## AsSnTe (P-3m1, #164)
r2SCAN+rVV10 results
density ρ: 6.22 g/cm3
energy above the convex hull of competing phases: 45 meV/atom
cohesive energy: 3.15 eV/atom
total DOS at the Fermi energy: 0.05 per eV per atom